Crystal & Case & Theory & Remark & Mean ICOHP of the intact back bonds to Mo before the modification (surface O bonded to 1 H of the added atoms) [eV] & Mean ICOHP of the intact back bonds to Mo after the modification (surface O bonded to 1 H of the added atoms) [eV] \\
\hline
initially bare α-MoO3(010), after adsorbing 3.1 HCl per nm² & 1.29 nm² cell & r²SCAN+rVV10 & a rebuilt layer, which a real surface needn't reach; from a provisional projection; the slab may be too thin & -5.21 & -5.57 \\